crystal & space group & functional & d$_{NN}$(Np–O) [Å] & d$_{NN}$(Sc–O) [Å] & d$_{NN}$(Ac–O) [Å] \\
\hline
trigonal AcScNpO$_{6}$ & P$\bar{3}$1c, trigonal & r2SCAN+U & 2.06 & 2.11 & 2.55 \\